SevenNet-0 (machine-learned potential) gives Ti2Pd2Co2ZnAl [P-4m2] a K<sub>0</sub> of 157 GPa.